DFT results

## MnSnSb<sub>2</sub>O<sub>8</sub> (space group Cmmm), Mn<sub>Sb</sub><sup>0</sup> defect, vs. pure elements, 24 atoms/cell
r2SCAN-L results
remark: not the ground state; doubtful: it includes the strain energy of another functional's geometry
defect formation enthalpy ΔH<sub>f</sub>: -1.68 eV

## Mo<sub>4</sub>Se<sub>3</sub>Te<sub>5</sub> (space group Pm), Al<sub>Mo</sub> defect (site 4 of 4), dopant: Al, 12.5%
r2SCAN results
remark: doubtful: the moment doesn't fit the electron count, so bands are partly filled on this k-mesh
net spin magnetisation per cell: 0.556 Bohr magnetons
max. atomic spin moment m<sub>s</sub>: 0.454 Bohr magnetons

## Pb<sub>3</sub>Sn<sub>3</sub>S<sub>2</sub>Se<sub>4</sub> (space group P-3m1), (10-10) surface, 7.3 Å thick
HISS results
computed energy gap: 1.29 eV

## titanium platinum silicide Ti<sub>3</sub>Pt<sub>2</sub>Si<sub>3</sub> (space group Cmcm), Ta<sub>Ti</sub> defect (15-fold site), site fraction 1/18
r2SCAN+SOC results
remark: doubtful: it includes the strain energy of another functional's geometry
substitution energy: 0.59 eV

## Cu<sub>4</sub>CoSi<sub>2</sub>S<sub>7</sub> (space group C2)
HSE06 results
remark: not the ground state
computed energy gap: 1.92 eV

## calcium platinum aluminum silicide CaPt<sub>2</sub>AlSi (space group P4/nmm), (100) surface, 4.1 Å thick
optB88-vdW results
remark: doubtful
density of electronic states g(E) within roughly 0.2 eV on either side of the Fermi level: 0.421 states/eV per atom

## intermetallic Mg<sub>5</sub>RhCu<sub>4</sub> (space group P4/mmm), Mg<sub>Cu</sub><sup>0</sup> defect (14-fold site), simulation box of 40 atoms
vdW-DF2 results
density of electronic states g(E) within roughly 0.4 eV on either side of the Fermi level: 0.318 states/eV per atom

## intermetallic Ta<sub>2</sub>Co (space group I4/mcm), Al<sub>Co</sub> defect, site fraction 1/8
BEEF-vdW results
substitution energy: 0.62 eV

## intermetallic MoPt<sub>7</sub> (space group I4/mmm), Pt<sub>Mo</sub><sup>0</sup> defect, simulation box of 40 atoms
PBEsol results
density of electronic states g(E) within roughly 0.4 eV on either side of the Fermi level: 1.095 states/eV per atom

## TeO<sub>2</sub> (space group C2/c), Fe<sub>Te</sub> defect, site fraction 1/8
HSE06 results
computed widest gap in the density of states around E<sub>F</sub>: 1.369 eV
computed ε(lowest unoccupied) − ε(highest occupied): 1.369 eV
net spin magnetisation per cell: 4 Bohr magnetons
max. atomic spin moment m<sub>s</sub>: 3.562 Bohr magnetons
measured: undoped TeO2 (amorphous): optical gap 3.79 eV (UV optical absorption)

## lanthanum telluride La<sub>2</sub>Te<sub>5</sub> (space group Cmcm), La<sub>i</sub><sup>0</sup> defect, supercell of 28 atoms, under lanthanum-rich conditions
HSE06+D3(BJ) results
remark: doubtful: it includes the strain energy of another functional's geometry
defect formation enthalpy ΔH<sub>f</sub>: 0.79 eV

## Mg3NiIn3Ge2 (space group P31m)
HSE06 results
density of electronic states g(E) within roughly 0.4 eV on either side of the Fermi level: 0.234 states/eV per atom

## Au<sub>2</sub>SiTe<sub>4</sub> (space group I-42m)
HSE06 results
remark: doubtful: it includes the strain energy of another functional's geometry
formation energy: 0.00 eV atom⁻¹

## LiBa2RuO6 (space group R-3m), Mg substituting for Li, 1 in 4
r2SCAN results
substitution energy: -2.60 eV

## Rh4Zn2SnSi (space group P4/mmm), Sb substituting for Sn, 1 in 4
r2SCAN results
substitution energy: 0.52 eV

## TiNb<sub>2</sub>CN<sub>2</sub> (space group I4/mmm)
PBEsol results
density of electronic states g(E) within roughly 0.2 eV on either side of the Fermi level: 0.384 states/eV per atom
Voigt–Reuss–Hill shear modulus: 165.5 GPa
modulus of elasticity (Hill average): 418.5 GPa
single-crystal elastic constant C11: 541.1 GPa
single-crystal elastic constant C12: 293.0 GPa
single-crystal elastic constant C13: 124.5 GPa